Simulation summary

[r²SCAN] MoN2 (space group P-6m2, #187), (0001) biaxial strain, ε = +2.25%: strain normal to the (0001) plane = -0.819 %
[r²SCAN+D3(BJ)] WSSe (space group R3m), +0.5% biaxial strain in the (0001) plane: strain normal to the (0001) plane = -0.252 %
[r²SCAN] AgAlS2 (space group R-3m, #166), (0001) biaxial strain, ε = +2%: strain normal to the (0001) plane = -0.540 %
[r²SCAN] NiAs-type MgSe (space group P63/mmc, #194), (0001) biaxial strain, ε = +1%: strain normal to the (0001) plane = -0.361 %
[r²SCAN] Sn4Ge7Si (space group P3m1, #156), (0001) biaxial strain, ε = -3%: strain normal to the (0001) plane = 1.325 %
[r²SCAN] MgZn2S3 (space group P3m1, #156), (0001) biaxial strain, ε = +1%: strain normal to the (0001) plane = -0.655 %
[HSE] ScInSe2 (space group P63/mmc, #194), (0001) biaxial strain, ε = -2%: strain normal to the (0001) plane = 1.074 %
[r²SCAN] Ni2Ga2Sn (space group P-3m1, #164), (0001) biaxial strain, ε = -1.5%: strain normal to the (0001) plane = 1.045 %